Y5LaCa2Te8 (P4/mmm, tetragonal) was studied in r²SCAN+rVV10, where its formation energy equals -1.65 eV atom⁻¹.

In3S4 (Fd-3m, cubic) was studied in r2SCAN meta-GGA, where its shear modulus μ equals 12 GPa and its Young modulus equals 33 GPa.

Au2Pd7Y3 (I4/mmm, tetragonal) was studied in r2SCAN meta-GGA, where its ρ_calc equals 11.02 g/cm3, its decomposition energy (negative if stable) equals 26 meV per atom, its E_coh per atom equals 4.86 eV atom⁻¹ and its density of states at the Fermi energy equals 0.25 per eV per atom.

monoclinic MnSb2S4 (C2/m) was studied in r²SCAN+rVV10, where its formation energy equals -0.54 eV atom⁻¹.